Computed values

BaY2Ag3 (space group P4/mmm) was studied in PET-OMat-S (machine-learned potential), where its second-order elastic constant C44 equals 17.54 GPa, its isotropic Poisson ratio (VRH) equals 0.312, its polycrystalline longitudinal sound velocity equals 3.294 km s⁻¹, its transverse sound velocity vt of the polycrystalline aggregate equals 1.722 km s⁻¹ and its Debye temperature (elastic) equals 190.7 K.
Within MACE-MPA-0 (machine-learned potential), Cd2GeSe4 (space group I-42m) is found to have a second-order elastic constant C44 of 17.80 GPa, an isotropic Poisson ratio (VRH) of 0.299, a polycrystalline longitudinal sound velocity of 2.891 km s⁻¹, a transverse sound velocity vt of the polycrystalline aggregate of 1.548 km s⁻¹ and a Debye temperature (elastic) of 165.7 K.
Sr4MgAg (space group P4/mmm) was studied in MACE-MPA-0 (machine-learned potential), where its second-order elastic constant C44 equals 12.21 GPa, its isotropic Poisson ratio (VRH) equals 0.256, its polycrystalline longitudinal sound velocity equals 3.089 km s⁻¹, its transverse sound velocity vt of the polycrystalline aggregate equals 1.770 km s⁻¹ and its Debye temperature (elastic) equals 170.1 K.
AgGa3Sr2 (space group P-6m2) was studied in SevenNet-0 (machine-learned potential), where its second-order elastic constant C44 equals 10.84 GPa, its isotropic Poisson ratio (VRH) equals 0.374, its polycrystalline longitudinal sound velocity equals 2.944 km s⁻¹, its transverse sound velocity vt of the polycrystalline aggregate equals 1.323 km s⁻¹ and its Debye temperature (elastic) equals 148.5 K.
vanadium phosphide (space group P-6m2) was studied in r²SCAN, where its second-order elastic constant C44 equals 188.8 GPa, its maximum zone-centre vibrational frequency of the computational cell equals 406.8 cm⁻¹, its isotropic Poisson ratio (VRH) equals 0.238, its polycrystalline longitudinal sound velocity equals 8.051 km s⁻¹, its transverse sound velocity vt of the polycrystalline aggregate equals 4.719 km s⁻¹ and its Debye temperature (elastic) equals 658.2 K.
GeS5Sn4 (space group R-3m) was studied in PBEsol, where its second-order elastic constant C44 equals 56.34 GPa, its isotropic Poisson ratio (VRH) equals 0.260, its polycrystalline longitudinal sound velocity equals 4.631 km s⁻¹, its transverse sound velocity vt of the polycrystalline aggregate equals 2.638 km s⁻¹ and its Debye temperature (elastic) equals 308.3 K.
AsBrTe (space group P3m1) was studied in PET-MAD-S 1.6+D3(BJ) (machine-learned potential), where its second-order elastic constant C44 equals 12.61 GPa and its isotropic Poisson ratio (VRH) equals 0.231.
Ga3BP4 (space group R3m) was studied in MACE-MPA-0 (machine-learned potential), where its second-order elastic constant C44 equals 38.89 GPa, its isotropic Poisson ratio (VRH) equals 0.293, its empirically estimated Vickers hardness equals 6.288 GPa, its polycrystalline longitudinal sound velocity equals 6.072 km s⁻¹, its transverse sound velocity vt of the polycrystalline aggregate equals 3.284 km s⁻¹ and its Debye temperature (elastic) equals 412.6 K.
As4Ca3Cu2Mg2 (space group P-3m1) was studied in PET-OMAD-S (machine-learned potential), where its second-order elastic constant C44 equals 38.84 GPa, its isotropic Poisson ratio (VRH) equals 0.220, its polycrystalline longitudinal sound velocity equals 5.104 km s⁻¹, its transverse sound velocity vt of the polycrystalline aggregate equals 3.060 km s⁻¹ and its Debye temperature (elastic) equals 366.4 K.
Hg2Mg3Se5 (space group I-4m2) was studied in PET-MAD-S 1.6 (machine-learned potential), where its second-order elastic constant C44 equals 24.23 GPa, its isotropic Poisson ratio (VRH) equals 0.346, its polycrystalline longitudinal sound velocity equals 3.626 km s⁻¹, its transverse sound velocity vt of the polycrystalline aggregate equals 1.757 km s⁻¹ and its Debye temperature (elastic) equals 194.3 K.
Ru3Ti5 (space group P4/mmm) was studied in MACE-MPA-0 (machine-learned potential), where its second-order elastic constant C44 equals 64.83 GPa, its isotropic Poisson ratio (VRH) equals 0.308, its polycrystalline longitudinal sound velocity equals 6.316 km s⁻¹, its transverse sound velocity vt of the polycrystalline aggregate equals 3.325 km s⁻¹ and its Debye temperature (elastic) equals 449.1 K.
Within PET-OMat-S (machine-learned potential), Fe3NiTi8 (space group P422) is found to have a second-order elastic constant C44 of 21.22 GPa and an isotropic Poisson ratio (VRH) of 0.453.
Within PET-OMat-S (machine-learned potential), AlC2Ti (space group P4/mmm) is found to have a second-order elastic constant C44 of 80.87 GPa, an isotropic Poisson ratio (VRH) of 0.284, a polycrystalline longitudinal sound velocity of 9.263 km s⁻¹, a transverse sound velocity vt of the polycrystalline aggregate of 5.086 km s⁻¹ and a Debye temperature (elastic) of 783.1 K.
AsInSeSn (space group P3m1) was studied in PET-OMAD-S+D3(BJ) (machine-learned potential), where its second-order elastic constant C44 equals 11.18 GPa and its isotropic Poisson ratio (VRH) equals 0.328.
Within PET-OMAD-S (machine-learned potential), CaGeZn (space group P4/nmm) is found to have a second-order elastic constant C44 of 39.00 GPa, an isotropic Poisson ratio (VRH) of 0.238, a polycrystalline longitudinal sound velocity of 4.697 km s⁻¹, a transverse sound velocity vt of the polycrystalline aggregate of 2.755 km s⁻¹ and a Debye temperature (elastic) of 333.2 K.
Cs2La2SSe3 (space group P3m1) was studied in PET-MAD-S 1.6 (machine-learned potential), where its second-order elastic constant C44 equals 19.40 GPa, its isotropic Poisson ratio (VRH) equals 0.244, its polycrystalline longitudinal sound velocity equals 3.568 km s⁻¹, its transverse sound velocity vt of the polycrystalline aggregate equals 2.075 km s⁻¹ and its Debye temperature (elastic) equals 209.4 K.
HgMg2Te4Zn (space group P-4m2) was studied in PET-MAD-S 1.6 (machine-learned potential), where its second-order elastic constant C44 equals 20.93 GPa, its isotropic Poisson ratio (VRH) equals 0.328, its polycrystalline longitudinal sound velocity equals 3.358 km s⁻¹, its transverse sound velocity vt of the polycrystalline aggregate equals 1.698 km s⁻¹ and its Debye temperature (elastic) equals 177.1 K.
AlIrTiW (space group F-43m) was studied in HSE06, where its second-order elastic constant C44 equals 123.1 GPa, its largest atomic spin magnetic moment equals 1.397 μB, its isotropic Poisson ratio (VRH) equals 0.301, its polycrystalline longitudinal sound velocity equals 5.388 km s⁻¹, its transverse sound velocity vt of the polycrystalline aggregate equals 2.875 km s⁻¹ and its Debye temperature (elastic) equals 388.2 K.
Within PET-OMat-S+D3(BJ) (machine-learned potential), Bi2BrIO2 (space group P4mm) is found to have a second-order elastic constant C44 of 10.49 GPa and an isotropic Poisson ratio (VRH) of 0.276.
Mg2CdZn3Te6 (space group P3m1) was studied in PET-OMat-S (machine-learned potential), where its second-order elastic constant C44 equals 13.05 GPa, its isotropic Poisson ratio (VRH) equals 0.318, its polycrystalline longitudinal sound velocity equals 3.484 km s⁻¹, its transverse sound velocity vt of the polycrystalline aggregate equals 1.802 km s⁻¹ and its Debye temperature (elastic) equals 188.6 K.
Cd2MgO6W (space group R3) was studied in PET-OMat-S (machine-learned potential), where its second-order elastic constant C44 equals 58.02 GPa, its isotropic Poisson ratio (VRH) equals 0.297, its polycrystalline longitudinal sound velocity equals 5.292 km s⁻¹, its transverse sound velocity vt of the polycrystalline aggregate equals 2.843 km s⁻¹ and its Debye temperature (elastic) equals 410.9 K.
Cu3S3SeV (space group R3m) was studied in MACE-MPA-0 (machine-learned potential), where its second-order elastic constant C44 equals 30.09 GPa, its isotropic Poisson ratio (VRH) equals 0.238, its polycrystalline longitudinal sound velocity equals 4.248 km s⁻¹, its transverse sound velocity vt of the polycrystalline aggregate equals 2.492 km s⁻¹ and its Debye temperature (elastic) equals 299.9 K.
AsNi5Si (space group P4/mmm) was studied in SevenNet-l3i5 (machine-learned potential), where its second-order elastic constant C44 equals 80.35 GPa, its isotropic Poisson ratio (VRH) equals 0.351, its polycrystalline longitudinal sound velocity equals 5.629 km s⁻¹, its transverse sound velocity vt of the polycrystalline aggregate equals 2.699 km s⁻¹ and its Debye temperature (elastic) equals 394.4 K.
Ca2Mg3Pd (space group R-3m) was studied in SevenNet-l3i5 (machine-learned potential), where its second-order elastic constant C44 equals 16.10 GPa, its isotropic Poisson ratio (VRH) equals 0.326, its polycrystalline longitudinal sound velocity equals 4.409 km s⁻¹, its transverse sound velocity vt of the polycrystalline aggregate equals 2.239 km s⁻¹ and its Debye temperature (elastic) equals 257.0 K.